DFT results

When the gas-phase reaction Zr(NMe2)3(OMe) → Zr(NMe2)2(OMe) + NMe2 is calculated with a collision-limit estimate on CCSD(T)//PBE0-D3(BJ) (remark: not checked against measurements), the upper bound on log10(k∞/s⁻¹) at 200 °C is -20.8, the upper bound on log10(k∞/s⁻¹) at 300 °C is -13.7 and the upper bound on log10(k∞/s⁻¹) at 400 °C is -8.7.

We ran r²SCAN+rVV10 on the ligand transfer F* + Ga(NMe2)3 → NMe2* + GaF(NMe2)2, which hands NMe2 to a top Hf atom (originally bonded to 5 F and 1 O) on a-HfO2 surface, F surface density 6.7 nm⁻² (1.19 nm² surface cell) (remark: this method missed its lab check on barriers; a higher saddle may lie on the way; a lower path may exist; one patch of a glass that a learned potential made; the product has a lower form; the surface is metastable, as it has a lower form) and found that its max_(i<j) (E_j − E_i) along the reaction path, including desorption is 2.86 eV.

We ran HSE06 on r²SCAN geometries on an O atom (bonded to 2 In and 2 Zn; 3.33 Å from the defect) at an O vacancy (charge 0; the missing O was bonded to 3 In and 1 Zn; nearest metals Zn at 1.7 Å, In at 1.8 Å, In at 2.2 Å, In at 2.6 Å and Zn at 3.5 Å) in amorphous mixed oxide of indium, gallium and zinc in the atomic proportions 2:1:1 (remark: such values missed their lab check; a learned potential made the glass) and found that its ¹⁷O quadrupolar coupling constant C_Q is -2.55 MHz.

We ran ωB97X-D3(BJ) on gaseous ZrCpF2⁻ (singlet, anion of: (cyclopentadienyl)difluorozirconium) and found that its distance from the Zr centre to the nearest ligand C atom is 2.411 Å, its max. central atom-ligand distance d(Zr-C) is 2.589 Å, its center-to-ligand Zr-F separation is 1.977 Å, its minimum angle between the Zr–Cp and Zr–F axes is 116 deg, its Cp-Zr-F angle (max.) is 128 deg and its F–Zr–F interatomic angle is 115 deg.